* Ce-Co-In compound CeCoIn₅ (space group #123): vdW-DF3-opt2 energy of formation -0.3 eV per atom